Calculated properties

According to HSE06, Cu2Al2SeS3 (space group C2, No. 5) has a calculated band-gap energy of 2.86 eV.

According to r2SCAN, Ti7MoN8 (space group Amm2, No. 38) has an E_f of -1.74 eV per atom.